Computed values

When hexagonal AsC₅Cr₂Ti₄ in P6₃/mmc (double counting: fixed, bands: r2scan, kelvin: 600) is calculated with r²SCAN+DMFT at 600 K with a fixed double counting, the magnetic-ion contribution to the states at the poorer edge of the DMFT gap (0 if there is no gap or a wide band sets it) is 0.00 %.

When orthorhombic CuPd₅V₂ in Cmmm (double counting: fixed, bands: pbesol, kelvin: 600) is calculated with PBEsol+DMFT at 600 K with a fixed double counting, the magnetic-ion contribution to the states at the poorer edge of the DMFT gap (0 if there is no gap or a wide band sets it) is 0.00 %.

We ran r²SCAN+DMFT at 600 K with a fixed double counting on cubic Be₄FeNb in F4̄3m (double counting: fixed, bands: r2scan, kelvin: 600) and found that its magnetic-ion contribution to the states at the poorer edge of the DMFT gap (0 if there is no gap or a wide band sets it) is 0.00 %.

We ran PBEsol+DMFT at 600 K with a fixed double counting on monoclinic Ca₂N₄TiV in P2₁/m (double counting: fixed, bands: pbesol, kelvin: 600) and found that its magnetic-ion contribution to the states at the poorer edge of the DMFT gap (0 if there is no gap or a wide band sets it) is 0.00 %.

We ran r²SCAN+DMFT at 600 K with a fixed double counting on cubic CoCu₇ in Fm3̄m (double counting: fixed, bands: r2scan, kelvin: 600) and found that its magnetic-ion contribution to the states at the poorer edge of the DMFT gap (0 if there is no gap or a wide band sets it) is 0.00 %.

We ran PBEsol+DMFT at 600 K on Sr4RuO6 in R-3c and found that its magnetic-ion contribution to the states at the poorer edge of the DMFT gap (0 if there is no gap or a wide band sets it) is 67 %.

When monoclinic AlLi₂Mn₂NiO₈ in P2₁ is calculated with PBEsol+DMFT at 600 K, the magnetic-ion contribution to the states at the poorer edge of the DMFT gap (0 if there is no gap or a wide band sets it) is 40 %.

When tetragonal AgNi₃Pd₅ in I4mm (double counting: fixed, bands: r2scan, kelvin: 600) is calculated with r²SCAN+DMFT at 600 K with a fixed double counting, the magnetic-ion contribution to the states at the poorer edge of the DMFT gap (0 if there is no gap or a wide band sets it) is 0.00 %.

When NiPd6Ga in P4/mmm (double counting: fixed, bands: pbesol, kelvin: 600) is calculated with PBEsol+DMFT at 600 K with a fixed double counting, the magnetic-ion contribution to the states at the poorer edge of the DMFT gap (0 if there is no gap or a wide band sets it) is 0.00 %.

We ran PBEsol+DMFT at 600 K with a fixed double counting on Fe2NbSn in Fm-3m (double counting: fixed, bands: pbesol, kelvin: 600) and found that its magnetic-ion contribution to the states at the poorer edge of the DMFT gap (0 if there is no gap or a wide band sets it) is 0.00 %.

We ran PBEsol+DMFT at 600 K with a fixed double counting on monoclinic Fe₄GeP₃ in Pm (double counting: fixed, bands: pbesol, kelvin: 600) and found that its magnetic-ion contribution to the states at the poorer edge of the DMFT gap (0 if there is no gap or a wide band sets it) is 0.00 %.

When hexagonal Co₃Ru₄Ta in P6̄m2 (double counting: fixed, bands: r2scan, kelvin: 600) is calculated with r²SCAN+DMFT at 600 K with a fixed double counting, the magnetic-ion contribution to the states at the poorer edge of the DMFT gap (0 if there is no gap or a wide band sets it) is 0.00 %.